Computed values

- GaAl₂AsSb₂ (P3m1): SevenNet-0 (machine-learned potential) stiffness matrix element C44 17.58 GPa
- MoWP₂Br₂ (P-6m2): PET-OMat-S (machine-learned potential) (remark: doubtful: it includes the strain energy of another functional's geometry) heat of formation 0.10 eV per atom